First-principles data

| Formula | Space group | Method | Remark | ω$_{max}$(Γ) [1/cm] |
|---|---|---|---|---|
| Zr-W compound ZrW$_{2}$ | Fd$\bar{3}$m | PET-OMat-S (machine-learned potential) | without LO-TO splitting | 257 |
| NiAsSe | P2$_{1}$3 | DFT-PBEsol | without LO-TO splitting | 253 |
| MoTa2C3 | P-3m1 | PET-OMat-S (machine-learned potential) | without LO-TO splitting | 619 |
| ordered Ta$_{0.5}$Nb$_{0.5}$C | P4/mmm | DFT-PBEsol | without LO-TO splitting | 611 |